DFT results

An O atom (bonded to 3 In and 1 Zn; 2.36 Å from the defect) at an O vacancy (charge +2; the missing O was bonded to 2 In and 1 Zn; nearest metals In at 2.4 Å, In at 2.4 Å, Zn at 2.7 Å, Zn at 3.0 Å and Zn at 3.4 Å) in amorphous indium-zinc oxide (1:3 In:Zn) was studied in DFT (r2SCAN) (remark: such values missed their lab check; a learned potential made the glass), where its electric quadrupole coupling constant C_Q of the O-17 nucleus equals 3.74 MHz and its EFG tensor asymmetry equals 0.47.
Within dielectric-dependent r2SCAN hybrid on r2SCAN geometries, Li on an interstitial site at the Shockley partial with a 90° angle between Burgers vector and dislocation line in Si in Fd-3m (Burgers vector 1/6⟨112⟩, line along ⟨110⟩, glide plane (111), core structure: glide set, with the double-period reconstruction, one defect per 15.4 Å of line) (remark: the same calculation in r2SCAN missed its lab check) is found to have a segregation energy to the dislocation for charge state +1, sign chosen so that positive means attraction of 0.32 eV.
Within r2SCAN-D4//ωB97X-D3(BJ), the gas-phase silylation Rh(Me-amd)(CO)2 + SiH4 → Rh(SiH3)(CO)2 + HMe-amd (HMe-amd: N,N'-dimethylacetamidine, Me-amd: N,N'-dimethylacetamidinate) (remark: not checked against measurements) is found to have a ΔrH(298 K) of 88.5 kJ mol⁻¹.
the gas-phase oxidative addition RhCl(CO) + HF → RhHClF(CO) was studied in PW6B95-D3(BJ)//ωB97X-D3(BJ) (remark: the same calculation in ωB97M-V missed its lab check on transition metals' reaction enthalpies), where its ΔrH(298 K) equals -7.8 kJ mol⁻¹.
Within TASK, a Ga vacancy near the amorphous Al2O3/amorphous InGaZnO4 interface (depth in a-InGaZnO4 = 2.2 Å, relative to interface 1) (remark: one site in one model; shallow levels aren't counted; includes a wider rearrangement of the stack) is found to have a thermodynamically stable charge state with EF at the valence band maximum of amorphous InGaZnO4 of 1 e and a most stable charge state when EF lies at the CBM of a-InGaZnO4 of -3 e.
Within DFT (r2SCAN), interfacial Sn at coincident Ru(0001)/3C-SiC(111) (Si-terminated) (interfacial solute density of one atom per 0.76 nm², 4:3 surface cells in coincidence at 30°, SiC side strained by 1.4% and 1.4%) (remark: not checked against measurements; an idealized interface, with no sites tried inside the SiC) is found to have an impurity segregation energy from substitutional solution in bulk ruthenium, energetically most favourable site (negative if bound) of -0.81 eV.
Within r2SCAN+rVV10, a single O adatom on Ir(100) (remark: this method missed its lab check on barriers) is found to have an Ea for hopping along the fast-diffusion direction of 0.310 eV.
Within DFT (r2SCAN), an O atom (bonded to 2 Ga and 1 Zn; 3.13 Å from the defect) at interstitial H (charge -1; as a hydroxyl; nearest metals Ga at 2.3 Å, Zn at 2.5 Å, Ga at 2.7 Å, Zn at 2.8 Å and Ga at 2.9 Å) in amorphous gallium-zinc oxide (2:1 Ga:Zn) (remark: such values missed their lab check; a learned potential made the glass; metals trap two of the electrons) is found to have an electric quadrupole coupling constant C_Q of the O-17 nucleus of 5.96 MHz and an EFG tensor asymmetry of 0.30.
Within r2SCAN+rVV10, initially clean monoclinic WO3(001) with 5.5 O per nm² each replaced by 2 Cl (in-plane supercell area: 1.08 nm2) (remark: a rebuilt layer, which a real surface needn't reach) is found to have a vacuum potential energy step change from the unmodified surface, relative to the deep-slab potential of 0.17 eV.
An O atom (bonded to 2 Ga and 1 Zn; 3.07 Å from the defect) at an O vacancy holding one H (charge +1; as H on metal; the missing O was bonded to 2 Ga and 1 Zn; nearest metals Ga at 1.8 Å, Zn at 2.0 Å, Ga at 3.1 Å, Ga at 3.5 Å and Zn at 3.6 Å) in amorphous gallium-zinc oxide (1:1 Ga:Zn) was studied in HSE06 on r2SCAN geometries (remark: such values missed their lab check; a learned potential made the glass), where its electric quadrupole coupling constant C_Q of the O-17 nucleus equals 4.94 MHz.
An O atom (neighbours Ga at 1.89 Å (which has 5 O), Ga at 1.93 Å (5 O), In at 2.05 Å (5 O)) in amorphous indium-gallium oxide (1:5 In:Ga) (defect-free, quenched sample 3, rearranged to a lower-energy structure, broadened by 1 eV, energy axis aligned to the experimental ZnO peak) was studied in LAK with a full core hole on r2SCAN geometries (remark: not checked against measurements; a learned potential made the glass), where its maximum cross-section σ_max of the 1st of 3 O K-edge absorption peaks equals 1.08 Mb, its O K-edge XANES peak height (absolute cross section, 2nd of 3 peaks) equals 0.91 Mb and its σ_abs at the 3rd of 3 O K-edge peaks equals 0.63 Mb.
Within PBEsol on HSE06 geometries, the point defect Ga_Zr in monoclinic ZrO2 (charge +1, spin 1, about C1 symmetry, nucleus: O with 3 Zr at 2.08 to 2.18 Å and 1 O at 2.32 Å, 5.13 Å from the atom with the most spin) (remark: a lower, rearranged state exists) is found to have an isotropic ¹⁷O hyperfine constant A_iso of -13.3 MHz, an electron–nuclear dipolar coupling constant T for ¹⁷O (A∥ = A_iso + 2T) of -20.5 MHz, a ¹⁷O NQCC of -3.79 MHz and a spin-up minus spin-down electron count in the atom's Voronoi cell of 0.267 electrons.
an intermediate of the gas-phase ligand exchange Hf(N(CH3)2)3Cp + AlCl3 → Hf(N(CH3)2)2CpCl + Al(N(CH3)2)Cl2 (singlet, containing both reactant and product bonds, off the reaction pathway) was studied in ωB97X-D3(BJ), where its entropy relative to the separated reactants at 298 K and 1 bar equals -220.4 J/(mol K) and its Hirshfeld group charge Q of the atoms originating from the first reactant equals 0.19 e.
Within RPBE//r2SCAN+rVV10, the removal of one surface atom as TiF4(g) on fluorinated anatase TiO2(101), with 5.2 terminal F and 5.2 bridging F per nm², after adsorbing 1.7 HF per nm² (in-plane supercell area: 1.16 nm2) (remark: not checked against measurements; a rebuilt layer, which a real surface needn't reach; an upper bound) is found to have an energy required for removal at the least strongly held site found, any ligands being taken from the surface of 0.18 eV.
Within RPBE//r2SCAN+rVV10, the etch step (*N)2(*NH)SiF + HF(g) + H2O(g) → (*N)2SiF2···*NH2 + H2O(g) (HF adding across the Si-N back bond (to *NH), with H2O as the proton's relay; biaxially strained by +4%) on (0001)-oriented β-Si3N4 covered by NH2 and NH species at respective areal densities of 6.0 and 6.0 per nm² (lateral cell size: 1.62 nm²) (remark: not checked against measurements) is found to have a total binding energy of the two coadsorbed reactants relative to the free molecules and surface (negative if bound) of -0.66 eV.
Within PBEsol on HSE06 geometries, the point defect Re_Ga in beta-Ga2O3 in C2/m (charge +3, spin 1/2, on the Ga site with 6 O at a mean 2.00 Å, about Cs symmetry, nucleus: Ga with 6 O at 1.89 to 2.16 Å, 3.17 Å from the atom with the most spin, mean of 2 alike) is found to have a ⁶⁹Ga quadrupolar coupling constant CQ of 17.4 MHz and a spin-up minus spin-down electron count in the atom's Voronoi cell of 0.017 electrons.